Calculated properties

Formula; Space group; Case; Functional; ΔE vs. the undeformed cell [meV/atom]; Uniaxial stress (+ tensile, − compressive) [GPa]
monoclinic Be3Pb3S2Se4; Cm; -1.5% uniaxial strain along [010]; PET-OMAD-S (machine-learned potential); 1.120; -0.978